Calculated properties

Q: What does EV93 give for a (112̄0) slab of PtCu₂ (#164) (4.0 Å thick layer)?
A: The density of states within about 0.2 eV of the Fermi energy is 0.825 states/eV per atom.